First-principles data

Q: What does r2SCAN meta-GGA give for Hf at the coincidence interface of Cu(111) with Ti-terminated TiN(111) (most stable site, one solute atom per 0.66 nm², matched at 4:3 surface cells, rotated by 30°, TiN strained by -2.4% and -2.4%) (remark: an idealized interface, with no sites tried inside the TiN)?
A: The solute-to-nearest-Cu distance for the Hf solute is 2.55 angstrom, the solute-to-nearest-Ti distance for the Hf solute is 2.64 angstrom, the Q_Bader(Hf solute) is 1.17 e, the μ_Hirshfeld(Hf solute) is 0.00 μB and the Hf solute Voronoi volume is 13.9 Å^3.